| formula | space group | system | method | remark | nearest-neighbor Bi-In distance (charge state +1) [angstrom] | Bi displacement from the ideal lattice site, charge state +1 [angstrom] |
|---|---|---|---|---|---|---|
| zinc-blende InAs | F-43m | Bi on As's site | DD-RSH-CAM | this charge state isn't settled | 2.81 | 0.02 |